[DFT-r2SCAN] ruthenium aluminide (#221), vacancy-assisted lanthanum migration, substitutional on the Al site, paired with V_Al (remark: not checked against measurements; a structure wasn't relaxed in its final electronic state; the vacancy wasn't relaxed in its final electronic state; in the lowest pair an atom of Ru has filled the Al vacancy and left its own site empty): binding energy of the solute–vacancy pair (positive values mean binding) = 1.02 eV
[RPBE//rev-vdW-DF2] SiH3Cl* → SiH3* + Cl* on Si-terminated CoSi2(111) with 9.9 Cl nm⁻² preadsorbed, 1.12 nm² of surface per periodic cell (remark: the layer has a lower arrangement that the search missed; the saddle has no imaginary mode on a rigid slab; the layer rearranges into a higher form than its reference, and a lower one may exist; may include a further rebuilding of the surface; DFT didn't follow the whole path; it binds differently on the clean surface): change in transition-state energy from the clean surface, with both energies relative to the gas = 4.18 eV
[PBEsol on rescaled r2SCAN geometries] TiSi2 (Cmcm), interstitial Cl, under 1 bar each of HCl and H2, if no compound forms (remark: not checked against measurements): log₁₀ solubility of Cl (Cl/host atomic ratio) at 100 °C = -94.2, log₁₀ solubility of Cl (Cl/host atomic ratio) at 400 °C = -54.8, log₁₀ solubility of Cl (Cl/host atomic ratio) at 800 °C = -36.4
[DFT-r2SCAN] pentatitanium trisilicide (#193), Ga impurity, rich limits from the elemental reference phases or the onset of spontaneous vacancy formation, neglecting secondary compound phases (remark: not checked against measurements): Ti-rich equilibrium activation enthalpy of interstitial diffusion, with its most stable site as the zero of energy = 3.86 eV, Si-rich equilibrium activation enthalpy of interstitial diffusion, with its most stable site as the zero of energy = 1.99 eV
[rev-vdW-DF2] subsurface phosphorus occupying an interstitial position in Si-terminated Mo3Si(110), P coverage of 1.5 atoms/nm², most favorable site at most 2.15 Å beneath the surface (remark: a host atom moved far off its site; metastable, as a structure with a displaced host atom lies lower): maximum host-atom displacement = 1.47 angstrom, host strain energy E_strain = 3.87 eV
[DFT-r2SCAN] In-Ga-O in the amorphous phase (In:Ga at. ratio 1:2), Ga atom (bonded to 4 O at 1.82 to 1.88 Å), melt-quench model no. 3, without defects (remark: such values missed their lab check; a learned potential made the glass): ⁷¹Ga QCC (C_Q) = -18.1 MHz, quadrupolar asymmetry = 0.29
[PBE0-D4//rev-vdW-DF2] solid Hf(C7H14NO)4 (C7H14NO has SMILES CC(C)N=C([O-])C(C)C), molecular crystal, space group P-1, 4 formula units per primitive cell, hypothetical packing copied from the Zr analogue (remark: the same calculation in rev-vdW-DF2 missed its lab check on differences between like compounds): static energy of sublimation ΔE_sub, phonons and molecular vibrations excluded = 124.3 kJ mol⁻¹, molar enthalpy of sublimation at T = 298 K, taken as the electronic sublimation energy minus 2RT = 119.4 kJ mol⁻¹, D4 term of the sublimation energy excluding zero-point and thermal effects = 151.2 kJ mol⁻¹
[harmonic transition-state theory on RPBE//rev-vdW-DF2] *CH3N(CH3)CH2CH decomposition to *N(CH3)2 + *CH2CH over the Ni/Si-terminated (010) facet of NiSi (lattice constants b < a < c): base-10 logarithm of the forward reaction rate constant in s⁻¹ at 200 °C = 4.6, base-10 logarithm of the forward reaction rate constant in s⁻¹ at 300 °C = 6.3, base-10 logarithm of the forward reaction rate constant in s⁻¹ at 400 °C = 7.5, lg(k_rev/s⁻¹) at 300 °C, site-normalised, unit coverages = 2.3
[r2SCAN ΔSCF on r2SCAN+rVV10 geometries] (101)-oriented α-cristobalite SiO2 with a single-silanol surface concentration of 4.9 × 10¹⁴ cm⁻², C atom (in CHNiO2; bonded to H, 2 O and Ni) of the adsorbed product of the step O-Ni(C5H5)* + HCOOH → O-Ni(O2CH)* + CpH (earlier: NiCp2 binds at O-H and loses Cp as CpH), 0.61 nm⁻² coverage (remark: not checked against measurements; the product may have lower forms; less sure, as electrons probably drifted into a level that the hole pulls down): C 1s binding energy shift vs. gaseous HCOOH (reference C bonded to H and 2 O) = -1.24 eV, core-hole screening (final-state) term of the C 1s shift relative to C bonded to H and 2 O in gaseous HCOOH = -1.53 eV
[LAK on r2SCAN geometries] amorphous 5:1:6 indium-gallium-zinc oxide, O atom (neighbours Ga at 1.92 Å (which has 5 O), Zn at 2.02 Å (4 O), In at 2.20 Å (4 O), In at 2.21 Å (6 O); 3.21 Å from the defect) at an O vacancy holding one H (charge -1; as H on metal; the missing O was bonded to 2 In and 2 Zn; nearest metals Zn at 1.8 Å, In at 1.9 Å, In at 1.9 Å, Zn at 2.5 Å and Zn at 3.1 Å) (remark: such values missed their lab check; a learned potential made the glass; the structure isn't a minimum in HSE06; metals trap two of the electrons, and in HSE06 such forms are almost never as stable as charge +1): ¹⁷O NMR quadrupolar coupling parameter C_Q = -1.75 MHz, quadrupolar asymmetry = 0.14
[DFT-r2SCAN] InSb:Se (F-43m, N_Se = 4.5×10²⁰ cm⁻³, 3.12% of Sb sites), neutral dopants in a periodic supercell, lattice constants fixed at the undoped r2SCAN+rVV10 values, without SOC (remark: the same calculation in HSE06 missed its lab check): Burstein–Moss shift of the undoped host at the same electron concentration in the rigid-band approximation = 1.016 eV, m*_e,opt of the undoped host in the RBA at matched carrier density = 0.181 mₑ, rigid-band unscreened plasma energy of the pristine host at equal electron density = 1.86 eV
[ωB97X-D3(BJ)] the reactant complex of the gas-phase ligand exchange Sb(N(CH3)2)3 + Al(CH3)3 → Sb(N(CH3)2)2(CH3) + Al(N(CH3)2)(CH3)2, singlet: Al-N internuclear distance for the bond formed in going from reactants to products = 2.03 angstrom, Al-N Mayer bond order (bond formed by the reaction) = 0.46
[HSE06 on r2SCAN geometries] amorphous 1:4:1 indium-gallium-zinc oxide, Ga atom (bonded to 5 O at 1.88 to 2.00 Å), melt-quench model no. 8, without defects (remark: such values missed their lab check; a learned potential made the glass): ⁷¹Ga QCC (C_Q) = 10.1 MHz
[rev-vdW-DF2] CCHCHCHCHC* → CCHCHCHCC* + H* on Ir(111) already carrying 3.9 × 10¹⁴ N adatoms/cm², 1.03 nm² of surface per periodic cell: TS C···H distance (bond cleavage) = 1.41 angstrom, ν‡ (magnitude of the imaginary frequency, fixed slab) = 1170 cm^-1, net charge on the adsorbate at the saddle point (Bader partitioning) = -0.48 e, E_ZPE(TS) − E_ZPE(IS) = -0.19 eV
[TASK] N replacing O near the interface of an amorphous SiO2 layer on amorphous InGaZnO4, at a depth of 1.3 Å in amorphous InGaZnO4 from interface 1 (remark: one site in one model; a metastable level in HSE06; the glass itself may hold the carrier; includes a wider rearrangement of the stack; an unsure charge correction; the same calculation in HSE06 missed its lab check): thermodynamic transition level ε(+5/+4) relative to the valence band maximum of amorphous InGaZnO4 = 2.02 eV
[DFT-r2SCAN] amorphous In-Ga-Zn oxide (In:Ga:Zn = 4:1:1), In atom (bonded to 5 O; to 6 O without the defect; 2.76 Å from the defect) at an O vacancy holding one H (charge +1; as H on metal; the missing O was bonded to 4 In; nearest metals In at 2.1 Å, In at 2.2 Å, In at 2.3 Å, In at 2.8 Å and In at 3.8 Å) (remark: such values missed their lab check, which had only other elements; a learned potential made the glass): ¹¹⁵In NQCC (C_Q) = -189 MHz, quadrupolar asymmetry = 0.67